rubidium hexafluorotantalate(V) (RbTaF$_{6}$) (space group Fm-3m) was studied in DFT (r2SCAN), where its crystallographic density D$_{x}$ equals 3.00 g/cc, its formation energy with respect to competing phases equals 27 meV atom⁻¹ and its atomisation energy per atom equals 5.24 eV per atom.
Within DFT (r2SCAN), EuH$_{6}$MgRu (space group F-43m) is found to have a crystallographic density D$_{x}$ of 5.33 g/cc, a formation energy with respect to competing phases of 39 meV atom⁻¹ and an atomisation energy per atom of 3.19 eV per atom.
Within r2SCAN+rVV10, BaH$_{3}$O$_{5}$Sb (space group P-1) is found to have a crystallographic density D$_{x}$ of 5.09 g/cc, a formation energy with respect to competing phases of -4 meV atom⁻¹ and an atomisation energy per atom of 4.42 eV per atom.
Bi$_{3}$Na$_{7}$O$_{10}$ (space group C2) was studied in DFT (r2SCAN), where its crystallographic density D$_{x}$ equals 5.85 g/cc, its formation energy with respect to competing phases equals 15 meV atom⁻¹ and its atomisation energy per atom equals 3.64 eV per atom.
Mg(IO3)2 (space group P21) was studied in DFT (PBE), where its crystallographic density D$_{x}$ equals 4.33 g/cc, its formation energy with respect to competing phases equals -133 meV atom⁻¹ and its atomisation energy per atom equals 3.44 eV per atom.
Measurements on Bi2Te3 (R-3m) find a cohesive energy of 2.34 eV per atom (heats of formation). Measurements on Bi2Te3 (tellurobismuthite, R-3m) find a density of 7.815 g/cm³. Within DFT (PBE), Bi2Te3 (space group P-3m1) is found to have a crystallographic density D$_{x}$ of 7.01 g/cc, a formation energy with respect to competing phases of 2 meV atom⁻¹ and an atomisation energy per atom of 2.70 eV per atom.
KMg$_{2}$O$_{4}$Yb (space group P4/mmm) was studied in DFT (r2SCAN), where its crystallographic density D$_{x}$ equals 5.02 g/cc, its formation energy with respect to competing phases equals 353 meV atom⁻¹ and its atomisation energy per atom equals 4.73 eV per atom.
As measured, Rb2O (Fm-3m) has a cohesive energy of 2.57 eV per atom. As measured, Rb2O (cubic, Fm-3m) has a density of 4 g/cm³ (298 K). Rb2O (space group P42/mnm) was studied in r2SCAN+rVV10, where its crystallographic density D$_{x}$ equals 3.51 g/cc, its formation energy with respect to competing phases equals 82 meV atom⁻¹ and its atomisation energy per atom equals 2.54 eV per atom.
Within r2SCAN+rVV10, InTe$_{4}$Tl$_{5}$ (space group P-1) is found to have a crystallographic density D$_{x}$ of 7.86 g/cc and an atomisation energy per atom of 2.78 eV per atom.
Within r2SCAN+rVV10, BaO$_{23}$Se$_{11}$ (space group Pc) is found to have a crystallographic density D$_{x}$ of 4.31 g/cc and an atomisation energy per atom of 3.71 eV per atom.
HgPo$_{4}$SiTl$_{2}$ (space group I-42m) was studied in r2SCAN+rVV10, where its crystallographic density D$_{x}$ equals 9.25 g/cc, its formation energy with respect to competing phases equals 14 meV atom⁻¹ and its atomisation energy per atom equals 2.62 eV per atom.
Experiment gives MgSiP2 (I-42d) a density of 2.296 g/cm³ (chalcopyrite, X-ray). Within DFT (r2SCAN), chalcopyrite magnesium silicon diphosphide is found to have a crystallographic density D$_{x}$ of 2.28 g/cc, a formation energy with respect to competing phases of -77 meV atom⁻¹ and an atomisation energy per atom of 3.81 eV per atom.
ytterbium digermanide (YbGe$_{2}$) (space group P6/mmm) was studied in DFT (r2SCAN), where its crystallographic density D$_{x}$ equals 8.18 g/cc, its atomisation energy per atom equals 3.74 eV per atom and its density of states at the Fermi level equals 0.55 per eV per atom.
MnN$_{3}$Tc$_{2}$ (space group P4/mmm) was studied in DFT (r2SCAN), where its crystallographic density D$_{x}$ equals 7.68 g/cc, its formation energy with respect to competing phases equals 182 meV atom⁻¹, its atomisation energy per atom equals 5.14 eV per atom and its density of states at the Fermi level equals 0.46 per eV per atom.
Within r2SCAN+rVV10, Th2IrI2 (space group R-3m) is found to have a crystallographic density D$_{x}$ of 8.99 g/cc, a formation energy with respect to competing phases of -94 meV atom⁻¹, an atomisation energy per atom of 5.93 eV per atom and a density of states at the Fermi level of 0.53 per eV per atom.
Within DFT (PBE), K$_{3}$Se$_{10}$V$_{5}$ (space group P1) is found to have a crystallographic density D$_{x}$ of 4.23 g/cc and an atomisation energy per atom of 3.97 eV per atom.